Calculated properties

With r2SCAN with semicore states, we obtain for an O atom (bonded to 3 In at 2.08 to 2.14 Å) in a-InGaZnO$_{4}$ (defect-free, melt-quenched sample 4) (remark: such values missed their lab check; a learned potential made the glass) a quadrupole coupling C_Q of ¹⁷O of 4.60 MHz.